DFT results

* low-density a-InGaZnO4 (ρ = 5.53 g/cm³), 13 non-hydroxyl O atoms (those within 4 Å of the defect) at interstitial H (charge -1; as a hydroxyl; nearest metals Ga at 2.4 Å, Zn at 2.5 Å, Zn at 2.5 Å, Zn at 2.9 Å and Ga at 3.1 Å): r2SCAN meta-GGA (remark: not checked against measurements; a learned potential made the glass; it may ionize in a larger cell; metals trap two of the electrons, and in HSE06 such forms are almost never as stable as charge +1; includes a lasting rearrangement of the glass; without the cell's charged background, about 0.2 eV higher per unit of positive charge) mean initial-state ΔEB(O 1s) relative to the same atoms with no defect -0.11 eV